DFT results

PET-MAD-S 1.6 (machine-learned potential) gives RbLi2Au3 (P-3m1, #164) (remark: doubtful: the cell and its end members may not have kept one structure) a ΔE_mix vs. Pm-3m RbAu and Pm-3m LiAu of 71.89 meV atom⁻¹.
DFT (PBEsol) gives Rb2LiAu3 (P-3m1) (remark: doubtful: it includes the strain energy of another functional's geometry) a ΔE_mix vs. Pm-3m RbAu and Pm-3m LiAu of 26.78 meV atom⁻¹.